{"formula": "gas-phase reaction MoCl5(hmds) → MoCl5 + hmds", "case": "hmds: bis(trimethylsilyl)amido", "xc": "PBE0-D3(BJ)", "Mo-N distance to the leaving ligand in the reactant [Å]": 1.861, "total Wiberg-Mayer bond order to the leaving ligand": 1.38, "relaxed force constant of the bond that breaks [N/m]": 375, "Bader charge on the leaving ligand in the reactant [e]": 0.01, "electronic dissociation energy to unrelaxed fragments [kJ/mol]": 380}
{"formula": "gas-phase reaction MoCl5(NMe3) → MoCl5 + NMe3", "xc": "PBE0-D3(BJ)", "Mo-N distance to the leaving ligand in the reactant [Å]": 2.451, "total Wiberg-Mayer bond order to the leaving ligand": 0.30, "relaxed force constant of the bond that breaks [N/m]": 64, "Bader charge on the leaving ligand in the reactant [e]": 0.16, "electronic dissociation energy to unrelaxed fragments [kJ/mol]": 161}